First-principles data

Compound	Space group	experiment	Theory	Result
Cs2BaCl4	I-42d	Cs2BaCl4 (I-43d): density = 3.75 g/cm³ (Eu-doped)	PBE	density ρ 3.60 g/cm^3; energy above the convex hull of competing phases 42 meV/atom; cohesive energy E_c 3.53 eV atom⁻¹
RbRuCl6	R-3	-	r²SCAN+rVV10	density ρ 3.25 g/cm^3; energy above the convex hull of competing phases 11 meV/atom; cohesive energy E_c 3.09 eV atom⁻¹
Sc3Os2Si	Fd-3m	-	r2SCAN	density ρ 8.41 g/cm^3; cohesive energy E_c 6.07 eV atom⁻¹; N(E_F) 0.942 per eV per atom
Ag3CuF6	R-3	-	r²SCAN+rVV10	density ρ 6.43 g/cm^3; cohesive energy E_c 3.35 eV atom⁻¹
Sc2MnH6	Fm-3m	-	r2SCAN	density ρ 3.65 g/cm^3; cohesive energy E_c 3.34 eV atom⁻¹; N(E_F) 0.354 per eV per atom
Ca4Mn2As2Te3	P-3m1	-	r2SCAN	density ρ 4.43 g/cm^3; energy above the convex hull of competing phases 20 meV/atom; cohesive energy E_c 3.93 eV atom⁻¹
LiBeN	Pnma	-	r²SCAN+rVV10	density ρ 2.52 g/cm^3; cohesive energy E_c 4.39 eV atom⁻¹
calcium chromite (CaCr2O4)	Cmcm	CaCr2O4 (phase not stated): density = 4.8 g/cm³ (pycnometry)	r²SCAN+U	density ρ 4.79 g/cm^3